Computed values

crystal & symmetry & functional & orientationally averaged effective hole mass (harmonic average) [m0] \\
\hline
GaSF & P3m1, no. 156 & r²SCAN+D3(BJ) & 1.850 \\